- monoclinic HfO2 [P21/c], Ru on Hf's site, net spin 3 μB at charge +1 and 2 μB at charge 0: HSE06 hybrid DFT (remark: the host also self-traps holes; such barriers missed their lab check, and real ones can be far lower) classical capture barrier from the configuration-coordinate curves (hole capture at charge 0) 0.37 eV, Marcus capture barrier (hole capture at charge 0) 0.30 eV